Nb2TiO6 (space group C2/c) by DFT (r2SCAN) → average nearest-neighbor distance at the 4-coordinate Ti site 1.959 angstrom
Ag4TiGeSe2Te4 (space group Cm) by DFT (r2SCAN) → average nearest-neighbor distance at the 4-coordinate Ti site 2.540 angstrom
Hf2TiSi2 (space group C2/m) by DFT (r2SCAN) → average nearest-neighbor distance at the 4-coordinate Ti site 2.501 angstrom
TiPtS2Te2 (space group P2/m) by rev-vdW-DF2 → average nearest-neighbor distance at the 4-coordinate Ti site 2.442 angstrom
Ta2TiVC3 (space group Cm) by DFT (r2SCAN) → average nearest-neighbor distance at the 4-coordinate Ti site 2.116 angstrom
Cs4TiO4 (space group C2/m) by DFT (r2SCAN) → average nearest-neighbor distance at the 4-coordinate Ti site 1.901 angstrom